Computed values

PtSe in P42/m
functional: r²SCAN+rVV10
incompressibility: 139 GPa

La2Si3O9 in P-1
functional: DFT-r2SCAN
incompressibility: 38 GPa

LiPdSb in P63/mmc
functional: DFT-PBEsol
incompressibility: 89 GPa

GaTi2F9 in P-3m1
functional: DFT-r2SCAN
incompressibility: 112 GPa